## Au$_{5}$Cu$_{5}$Sn$_{2}$ in P2$_{1}$, m/n superlattice, m = 2, n = 2
SevenNet-0 (machine-learned potential) results
VRH shear modulus G: 9.58 GPa
E$_{VRH}$: 27.94 GPa
ν$_{H}$: 0.458
longitudinal wave velocity of the polycrystalline aggregate: 3.092 km/s
v$_{t}$ (polycrystal): 0.860 km/s
Debye temperature from elastic wave velocities: 114.8 K

## tetragonal KNbO$_{3}$
DD-RSH-CAM results
calculated E$_{gap}$: 3.83 eV

## GeSi in P2$_{1}$, m/n superlattice, m = 2, n = 2
DFT (LDA) results
threshold energy for strong absorption (10 per micrometer): 1.238 eV
reflectivity at 589 nm: 63.74 %
optical constant n at 589 nm: 6.577
optical extinction coefficient at a wavelength of 589 nm: 3.893
optical constant n at 193 nm: 0.715
optical extinction coefficient at a wavelength of 193 nm: 2.703

## Ga$_{2}$SSe in P6$_{3}$mc
r2SCAN+D3(BJ) results
formation energy from the elements: -0.74 eV per atom

## NiPtTa in C2/m, m/n superlattice, m = 2, n = 2
DFT (r2SCAN) results
average volume per atom: 14.8 Å3/atom

## Ru$_{3}$Ta$_{4}$W in P4/mmm
hybrid DFT (HSE06) results
N(E) within ~0.4 eV of E$_{F}$: 0.642 states/eV per atom
frequency of the highest optical mode at Γ in the computed cell: 219.3 cm⁻¹

## PbCu2O3 in Pmmn
DFT-PBEsol results
N(E) within ~0.4 eV of E$_{F}$: 0.332 states/eV per atom
VRH shear modulus G: 20.99 GPa
E$_{VRH}$: 56.04 GPa
frequency of the highest optical mode at Γ in the computed cell: 603.1 cm⁻¹
ν$_{H}$: 0.335
longitudinal wave velocity of the polycrystalline aggregate: 3.337 km/s

## CoFeNi$_{2}$ in P4/mmm
DFT (LDA) results
net magnetic moment μ: 1.35 μB/atom

## GaOPZn in Pmc2$_{1}$
DFT-PBEsol results
formation energy from the elements: -0.78 eV per atom

## Ag$_{2}$Au$_{2}$Pd in Pmmm, m/n superlattice, m = 1, n = 1
PET-OMAD-S (machine-learned potential) results
average volume per atom: 16.2 Å3/atom

## AlInMn$_{2}$ in P4/mmm
rVV10 results
net magnetic moment μ: 1.28 μB/atom

## Cu$_{2}$Pd$_{3}$ in R-3m
DFT (r2SCAN) results
formation energy from the elements: -0.03 eV per atom

## MoNbS$_{8}$TaZr in Pm, m/n superlattice, m = 2, n = 2
DFT (LDA) results
remark: doubtful: it includes the strain energy of another functional's geometry
formation energy from the elements: -1.39 eV per atom

## LaNi$_{2}$Pb in Pmma
DFT (r2SCAN) results
average volume per atom: 20.4 Å3/atom

## Ag$_{2}$AuPt in R3m
EAM (force field) results
average volume per atom: 16.3 Å3/atom

## RbKAgP in Ama2
hybrid DFT (HSE06) results
formation energy from the elements: -0.35 eV per atom